{"compound": "In4GaAs2N3", "space_group": "C2/m", "method": "r2SCAN", "remark": "doubtful: the cell and its end members may not have kept one structure", "formation energy referenced to the I4/m phases of In4GaN5 and In4GaAs5 [meV per atom]": 224.1}